Simulation summary

Formula; Space group; System; Theory; Remark; Ballistic conductance per unit width at E − EF = -0.2 eV [G₀/nm]; Ballistic conductance per unit width at E − EF = -0.1 eV [G₀/nm]; Ballistic conductance per unit width at E − EF = +0.1 eV [G₀/nm]; Ballistic conductance per unit width at E − EF = +0.2 eV [G₀/nm]
Mo; Im-3m; free-standing 2.37 nm thick (100) film, 15 atomic layers, 300 K, current along [001]; PBEsol + non-self-consistent spin-orbit coupling on rescaled r²SCAN geometries; not checked against measurements; 22.9; 22.0; 25.4; 27.6